1. rutile GeO2, substitutional Ag on the Ge site (Ag_Ge), charge 0, spin 1/2, about D2h symmetry, nucleus: Ge with 6 O at 1.86 to 1.92 Å, 2.92 Å from the atom with the most spin, mean of 2 alike: r2SCAN on HSE06 geometries quadrupole coupling eQVzz/h of ⁷³Ge -20.6 MHz, net spin on the atom (in its Voronoi cell) 0.000 electrons
2. SiHCl3* → SiHCl2* + Cl* step on CoSi2(111) with Si termination and 3.4 EtCp per nm² preadsorbed, lateral cell area: 1.49 nm²: optB88-vdW//rev-vdW-DF2 (remark: the same calculation in rev-vdW-DF2 missed its lab check on clean surfaces' barriers; the layer has a lower arrangement that the search missed; the barrier may be too high, as the path starts above the reactants' lowest state; the barrier may be too low, as DFT didn't follow the whole path) activation barrier from the adsorbed reactant 1.65 eV, energy of the transition state relative to the gas-phase reactant 1.07 eV
3. reaction Ni(CH3NC(CH3)NCH2)* → Ni* + CH3NC(CH3)NCH2* on Ni/Si-terminated NiSi(010) (axes b < a < c): RPBE//rev-vdW-DF2 (remark: the barrier may be far too high, as the top wasn't joined to the reactant; no saddle, as the path falls straight to the products) energy of the proposed path's top above the adsorbed reactant 0.48 eV
4. amorphous oxide of In and Zn in the atomic ratio 2:1, O atom (bonded to 4 In; 3.27 Å from the defect) at an O vacancy with one H 4.4 Å away (charge -1; as H on metal; the missing O was bonded to 2 In and 2 Zn; the metals nearest to the vacant site are In at 1.8 Å, In at 2.0 Å, Zn at 2.2 Å, Zn at 3.2 Å and In at 3.5 Å): HSE06 on r2SCAN geometries (remark: such values missed their lab check; a learned potential made the glass; the structure isn't a minimum in HSE06; it may ionize in a larger cell; metals trap two of the electrons, and in HSE06 such forms are almost never as stable as charge +1) quadrupole coupling C_Q of ¹⁷O 1.61 MHz
5. fluorinated m-HfO2(-111) slab with 18.3 F atoms per nm² of surface, C atom (bonded to 3 H and N; one of 3 alike) of intact adsorbed NMe3, 0.76 nm⁻² coverage: PBEsol ΔSCF on r2SCAN+rVV10 geometries (remark: not checked against measurements; the surface is metastable, as it has a lower form; a bond of the surface opens) core-level C 1s binding-energy shift (relative to C bonded to 3 H and N in gaseous NMe3) 0.69 eV
6. hexagonal La2O3, Ge–O defect pair (Ge_La–O_i), charge -1, C1 but nearly Cs symmetry, local vibrational mode: the 5th highest of 5, mostly of atoms other than the defect's O: r2SCAN (remark: its lab check passed, but had no case like this; the structure may be metastable in r2SCAN; the structure changed as it relaxed; may lie within the host's longitudinal optical band) isotope shift of the harmonic wavenumber (¹⁸O in place of ¹⁶O at the defect's O) -1.1 cm-1
7. amorphous InGaZnO_x (In/Ga/Zn molar ratio 2/3/1), Zn atom (bonded to 4 O; 3.13 Å from the defect) at an O vacancy holding two H (charge 0; as two H on metals; the missing O was bonded to 1 In and 2 Ga; nearest metals Ga at 2.0 Å, In at 2.1 Å, Ga at 2.5 Å, In at 3.0 Å and Ga at 3.4 Å): r2SCAN (remark: such values missed their lab check; a learned potential made the glass) quadrupole coupling C_Q of ⁶⁷Zn 26.7 MHz, field-gradient asymmetry η 0.55
8. GaSb-I, Si–vacancy defect pair (Si_Sb–V_Sb), charge 0, atom: Si with 4 Ga at 2.39 to 2.45 Å, part of the defect: PBEsol ΔSCF on r2SCAN geometries (remark: such values missed their lab check; one k-point can split like atoms by about 0.3 eV; the frozen core may make Si's shifts 10 to 20% too large) core-level Si 2p binding-energy shift (relative to Si on Sb's site at charge -1) 0.26 eV
9. Nb(110) whose terrace holds 0.8 F atoms per nm², etch step *NbF3 + *F → NbF4(g) (the Nb is an adatom, and takes F from the terrace), A = 1.23 nm² per surface cell: r2SCAN+rVV10 (remark: not checked against measurements; a higher saddle may lie on the way) activation barrier 0.41 eV, reverse barrier (from the adsorbed products) 0.31 eV
10. threefold-coordinated Si atom with one dangling bond and three O neighbours, near the interface between SiO2 and Si0.75Ge0.25(001) strained to the Si lattice, 3.6 Å into the amorphous SiO2 from interface 2, total charge 0, reaction: Si• + HF → Si-F + H: r2SCAN+rVV10 (remark: one path at one site in one model; not checked against measurements) reaction energy from separated reactants to separated products -1.10 eV
11. a shorted capacitor of wurtzite AlN (0001) between WSi2(110) electrodes, 8 cation planes thick, tetragonal WSi2 strained to fit the film, abrupt single-domain model, polarized from bottom to top, with one N vacancy in the outermost layer at the top interface, one per 75 Å², neutral cell: RPBE on r2SCAN+rVV10 geometries (remark: not checked against measurements; an electrode reconstructed) vacancy formation energy (relative to N2 at 0 K, uncorrected) 2.53 eV
12. bare β-Si3N4(0001), N atom (bonded to 2 C and Si) of intact adsorbed SiH3(NiPr2), coverage 0.67 per nm²: HSE06 ΔSCF on r2SCAN+rVV10 geometries (remark: not checked against measurements; the surface is metastable, as it has a lower form; at best metastable, as a reacted form is lower) core-level N 1s binding-energy shift (relative to N bonded to 2 C and Si in gaseous SiH3(NiPr2)) 1.21 eV
13. (101) surface of α-cristobalite SiO2 with a single-silanol density of 4.9 nm⁻², etch step (*O)3Si(CH3) + OH(g) → (*O)3Si(CH2•) + H2O(g) (OH• taking H), 1.63 nm² slab model: r2SCAN+rVV10 (remark: charges from the smooth valence density) Bader charge of the reacting C atom at the transition state -0.75 e, Bader charge of the reacting H atom at the transition state 0.17 e, Bader charge of the reacting O atom at the transition state -0.80 e
14. C-type Sc2O3, F–N defect pair (F_O–N_O), charge 0, C1 symmetry, local vibrational mode: the only one, mainly a stretch of Sc-N: RPBE at r2SCAN's lattice (remark: its lab check passed, but had no case like this; may lie within the host's longitudinal optical band) harmonic wavenumber 728 cm-1
15. the aqueous cleavage of the Hf-O bond of Hf(OH)2F-OHf(OH)3 (a cluster model of HfO2) by H2O2 (keeping its O-O bond), 3 further explicit waters, etchant at 1 mol/L, a path on which the metal first binds the new group: LC-ωPBE-D3(BJ)/SMD//B3LYP-D4 (remark: this method missed its lab check; the change with temperature is unreliable; the metal has fewer neighbors than in many solids, so may react far more easily than its film; the metal may hold too few waters; ωB97M-V's barriers on metals are below measured ones; forms with a further bridge, which can be much lower, were left out) log10 of the Eyring rate per bond in s⁻¹ (80 °C, 1 mol/L of etchant) 3.1
16. amorphous In-Zn oxide (In:Zn = 1:1), O atom (bonded to 1 In and 3 Zn; 3.88 Å from the defect) at interstitial H (charge -1; as a hydroxyl; nearest metals Zn at 2.6 Å, Zn at 2.6 Å, In at 2.7 Å, In at 2.7 Å and Zn at 3.0 Å): r2SCAN (remark: not checked against measurements; a learned potential made the glass; it may ionize in a larger cell; metals trap two of the electrons, and in HSE06 such forms are almost never as stable as charge +1; includes a lasting rearrangement of the glass; without the cell's charged background, about 0.2 eV higher per unit of positive charge; with the core hole its sign may differ) initial-state O 1s binding-energy shift (relative to its element's mean in the defect-free film) -0.21 eV, initial-state O 1s binding-energy shift (relative to the same atom without the defect) 0.02 eV
17. aqueous conversion of [MoO2(C2HO4)2(C2O4)]²⁻ (distorted octahedral, singlet, ligand bound by 4 carboxyl O, protonated at carboxyl O ×2) to [MoO(C2O4)3]²⁻ (pentagonal bipyramidal, singlet, ligand bound by 6 carboxyl O), balanced by liquid water; ligand, in any protonation state: oxalate: PBE0-D3(BJ)/SMD//B3LYP-D4 with no outer waters (remark: not checked against measurements) standard Gibbs energy change at 25 °C 14.0 kJ/mol
18. Sc-V co-doped m-HfO2 (P21/c), 9.38 cat% Sc and 9.38 cat% V, stress-free, Hf26Sc3V3O64 SQS supercell, one configuration: LDA (remark: not checked against measurements) shortest edge of the pseudocubic cell 5.015 Å, middle edge of the pseudocubic cell 5.090 Å, longest edge of the pseudocubic cell 5.215 Å
19. CoCp2 adsorbed on bare wurtzite ZnO(10-10), non-dissociative adsorption, θ = 0.75 nm⁻²: r2SCAN+rVV10 (remark: the gap nearly closes, so it's sensitive to the cell and method) net Bader charge on the adsorbate 0.15 e, vacuum level shift on adsorption -0.99 eV, magnitude of the adsorbate's Hirshfeld spin moment 0.94 μB
20. IrO2 (P42/mnm), Li migration by the interstitial mechanism: PBEsol on r2SCAN geometries (remark: not checked against measurements) migration barrier (along [001]) 0.21 eV, migration barrier (in all three dimensions) 2.01 eV, solution energy at the highest saddle (against bulk Li) -0.96 eV
21. decomposition of adsorbed Al(acac)(CH3) to adsorbed Al(CH3) and an adsorbed acetylacetonate ligand on the Al/Ru-terminated (110) surface of RuAl, acac: acetylacetonate: harmonic transition-state theory on r2SCAN+rVV10//rev-vdW-DF2 (remark: the same calculation in rev-vdW-DF2 missed its lab check on barriers; DFT didn't follow the whole path; the slab's lower magnetic state isn't used) log10 of the forward rate constant in s⁻¹ (200 °C) 4.9, log10 of the forward rate constant in s⁻¹ (300 °C) 6.5, log10 of the forward rate constant in s⁻¹ (400 °C) 7.6, log10 of the backward rate constant in s⁻¹ (300 °C, per site at unit coverages) 11.1
22. bare α-Al2O3(1-102), ordered monolayer of the thiol C10H5F17S (R-SH → RS* + H*, R = 1H,1H,2H,2H-perfluorodecyl, H* on a surface anion), 3.08 molecules per nm², 3 per cell: optB88-vdW on rev-vdW-DF2 geometries (remark: this kind of calculation missed its lab check; such changes were mostly too negative) change in work function on coating (the step in the vacuum level, with no band bending) 1.17 eV
23. Ru (P63/mmc, no. 194), Ar randomly substituted for Ru, concentration of 3.1 per 100 host sites, no thermal vibrations, isotropic average: r2SCAN + Kubo-Greenwood on PBEsol geometries residual resistivity 32.7 μΩ cm, residual resistivity per defect concentration 10 μΩ cm per % of sites
24. diamond-structure Si (Fd-3m) in which Be replaces 1.56% of the atoms (N_Be = 7.7×10²⁰ cm⁻³), periodic dopants in charge state q = 0, undoped lattice parameters from r2SCAN, w/o SOC: LAK on r2SCAN geometries (remark: not checked against measurements) Fermi level below the valence band edge (undoped host with as many holes in jellium) 0.390 eV